the Ba-Al compound BaAl4 [I4/mmm] (uniaxial [001] strain of +1.5%, laterally clamped) was studied in revPBE+SOC, where its electronic density of states near the Fermi level (within about 0.2 eV) equals 0.275 states/eV per atom.